Calculated properties

We ran DFT-r2SCAN on CaWO4 (I41/a) and found that its depth of the in-gap state of the self-trapped hole is 1.65 eV and its self-trapping energy of the hole polaron is 0.457 eV.
When CrSe2 (P-3m1) is calculated with DFT-r2SCAN, the incompressibility is 41 GPa.
When K$_3$SeI (Pnma, No. 62) is calculated with r2SCAN+rVV10, the magnetization M is 0.00 μB/atom.
When Zr2Al3 (Fdd2) is calculated with DFT-r2SCAN, the mass per unit volume is 4.70 g/cc, the decomposition energy (negative if stable) is 8 meV atom⁻¹, the cohesive energy per atom is 5.00 eV atom⁻¹ and the DOS at the Fermi level is 0.49 per eV per atom. Experimentally, Zr2Al3 (Fdd2) has a density of 4.7 g/cm³ (X-ray density).
When Cu$_3$RuSc$_4$ (P4/mmm, No. 123) is calculated with DFT-r2SCAN, the atomic volume is 16.8 A^3/atom.
When CaTe$_2$O$_5$ (P2$_1$/c, No. 14) is calculated with an optimally tuned hybrid (PBE-based), the tuned short-range Fock exchange fraction α is 28.2 % and the spread of the WF selected for tuning is 0.98 Å².
When the (061) surface of Gd2Ni2In (Cmmm) is calculated with DFT-r2SCAN, the WF is 3.36 eV.
We ran DFT-r2SCAN on LiCrTiO4 (Imma) and found that its magnetization M is 0.00 μB/atom.
When AlPt$_4$Pd$_3$ (I4/mmm, No. 139) is calculated with r2SCAN+rVV10, the incompressibility is 237 GPa.
When a (103)-oriented surface of Sn$_3$CuK (I4mm, No. 107) is calculated with DFT-r2SCAN (remark: on the first side of (103), C next to Cu and K, H to Cu and Sn), the r2SCAN dissociative adsorption energy of CH$_4$ (adjacent fragments) is 1.00 eV.
We ran optB86b-vdW on AlPtBa$_2$ (R3m, No. 160) and found that its atomic volume is 36.6 A^3/atom.
We ran DFT-r2SCAN on TaCr$_2$O$_6$ (P4$_2$/mnm, No. 136) and found that its atomic volume is 10.3 A^3/atom.
We ran DD-r2SCANH with spin-orbit coupling on Na$_2$SnSe$_2$O$_8$ (R$\bar{3}$m, No. 166) and found that its DD-r²SCANH direct–fundamental gap difference E$_g$,dir − E$_g$ is 0.59 eV.
We ran DFT-HSE06 on LiNbO3-type ZnGeO3 (R3c) and found that its calculated minimum direct band gap is 3.68 eV.
We ran r2SCAN's harmonic phonons on Li$_2$KSbS$_4$ (I$\bar{4}$2m, No. 121) and found that its band-gap ZPR (fixed lattice, r2SCAN phonons) is -251 meV and its electron–phonon band gap shift at 300 K from r2SCAN phonons, excluding thermal expansion is -419 meV.
When a (010)-oriented surface of Nb$_2$LiO$_4$ (Pnnm, No. 58) is calculated with DFT-r2SCAN, the WF is 3.39 eV.
We ran r2SCAN+rVV10 on Sn$_3$AgBa (I4mm, No. 107) and found that its incompressibility is 53 GPa.
When Al$_3$ReY$_2$ (R$\bar{3}$m, No. 166) is calculated with DFT-r2SCAN, the incompressibility is 112 GPa.
We ran DFT-r2SCAN on a (01$\bar{1}$8)-oriented surface of NbZr$_3$C$_2$N$_2$ (R$\bar{3}$m, No. 166) (remark: on (01−18), N next to Nb, H to N) and found that its r2SCAN dissociative adsorption energy of NH$_3$ (adjacent fragments) is -0.50 eV.
When a (010)-oriented surface of Sn$_2$Hg$_3$Ag$_4$Se$_9$ (P1, No. 1) is calculated with r2SCAN+rVV10 (remark: perhaps lowered by a distortion), the surface formation energy is 0.37 J/m².
We ran DFT-r2SCAN on Ni$_2$Gd$_3$Si$_2$N$_3$ (I4/mmm, No. 139) (remark: the magnetic order is undecided) and found that its largest site-resolved magnetic moment is 6.94 μ_B, its μ_0M_s is 0.00 T, its abs((N_↑ − N_↓)/(N_↑ + N_↓)) at E$_F$ is 0.00 % and its magnetic energy difference ΔE = E$_{other}$ − E$_{FM}$ (lowest-energy other order) is -5 meV per magnetic atom.
We ran derived from HSE06, and from the study of doping limits (r2SCAN, against HSE06's band edges) on In$_2$CuPSe$_2$ (I$\bar{4}$m2, No. 119) and found that its energy difference between the n-type and p-type doping limits is 0.63 eV.
We ran DFT-r2SCAN on PtSi$_{15}$C$_{16}$ (I$\bar{4}$2m, No. 121) and found that its modulus of rigidity (G) is 162 GPa and its Young's modulus is 391 GPa.
We ran DFT-PBEsol on ZnRu$_2$U (P4/mmm, No. 123) and found that its modulus of rigidity (G) is 70 GPa and its Young's modulus is 191 GPa.